{"formula": "BiInMn2O6", "sg": "R3", "case": "Co substitutional on Mn (CoMn) (site 1 of 2), 1 in every 8 substituted", "xc": "r2SCAN+rVV10", "remark": "doubtful: it includes the strain energy of another functional's geometry", "substitution energy E_sub [eV]": 2.38}
{"formula": "ordered GaP0.75Sb0.25", "sg": "P1", "case": "Sn substitutional on Sb (SnSb), 1 in every 4 substituted", "xc": "DFT (PBEsol)", "substitution energy E_sub [eV]": 0.65}
{"formula": "La4AgZn3", "sg": "P4/mmm", "case": "Y substitutional on La (YLa) (next to 4 Ag, 6 La and 4 Zn), 1 in every 16 substituted", "xc": "DFT (r2SCAN)", "substitution energy E_sub [eV]": -0.11}
{"formula": "Nb3B4", "sg": "C2/m", "case": "Ta substituting for Nb (7-fold site), 1 in 15", "xc": "DFT (r2SCAN)", "substitution energy E_sub [eV]": -0.02}
{"formula": "delafossite CuInO2", "sg": "R-3m", "case": "Ca substitutional on In (CaIn), 1 in every 7 substituted", "xc": "MACE-MPA-0 (machine-learned potential)", "substitution energy E_sub [eV]": -2.84}
{"formula": "Zr2B", "sg": "R-3m", "case": "C substitutional on B (CB), 1 in every 8 substituted", "xc": "DFT (r2SCAN)", "substitution energy E_sub [eV]": 1.46}
{"formula": "chalcopyrite AgInSe2", "sg": "I-42d", "case": "Tl substitutional on In (TlIn), 1 in every 8 substituted", "xc": "WC", "remark": "doubtful: it includes the strain energy of another functional's geometry", "substitution energy E_sub [eV]": 0.93}
{"formula": "La3Cu2Zn7", "sg": "C2/m", "case": "Pd substitutional on Cu (PdCu), 1 in every 6 substituted", "xc": "MACE-MPA-0 (machine-learned potential)", "substitution energy E_sub [eV]": -0.93}
{"formula": "Ti2Ru3IrAl2", "sg": "P4/mmm", "case": "Co substitutional on Ru (CoRu) (next to 4 Al and 4 Ti), 1 in every 12 substituted", "xc": "PET-OMat-S (machine-learned potential)", "substitution energy E_sub [eV]": 0.43}
{"formula": "FeIr7", "sg": "I4/mmm", "case": "Ru substitutional on Fe (RuFe), 1 in every 4 substituted", "xc": "DFT (PBEsol)", "substitution energy E_sub [eV]": 0.15}
{"formula": "ordered Ga0.875Al0.125As", "sg": "Cmm2", "case": "C substitutional on As (CAs) (site 1 of 4), 1 in every 16 substituted", "xc": "DFT (r2SCAN)", "remark": "doubtful", "substitution energy E_sub [eV]": 2.60}
{"formula": "MgAl2Se4", "sg": "P-42m", "case": "In substitutional on Al (InAl), 1 in every 8 substituted", "xc": "SG4", "substitution energy E_sub [eV]": 0.70}